DFT results

Crystal & System & Functional & Remark & Result \\
\hline
β-Si3N4(0001) with 6.0 NH2 and 6.0 NH per nm² & etch step (*N)2(*NH)TiF + HF(g) + H2O(g) → (*N)2TiF2···*NH2 + H2O(g) (HF adding across the Ti-N back bond (to *NH), with H2O as the proton's relay; Ti in place of the reacting Si atom), 1.50 nm² cell & RPBE//r2SCAN+rVV10 & not checked against measurements & co-adsorption energy of the two reactant molecules (negative if bound) -0.68 eV \\
α-cristobalite SiO2(101) slab terminated with Cl at an areal density of 4.9 nm⁻² & etch step (*O)3SiCl + HF(g) + H2O(g) → (*O)2SiClF + *OH + H2O(g) (HF breaking the Si-O back bond, with H2O as the proton's relay), 1.63 nm² slab model & rev-vdW-DF2//r2SCAN+rVV10 & not checked against measurements & co-adsorption energy of the two reactant molecules (negative if bound) -0.74 eV; reaction energy from separated reactants to separated products 0.62 eV; reaction energy E_rxn (separated reactants to separated products, best of the sites sampled) -0.29 eV \\